Computed values

With GW (G0W0@r2SCAN), we obtain for Ca6ZrO8 (Fm-3m, No. 225) a calculated energy band gap of 6.8 eV.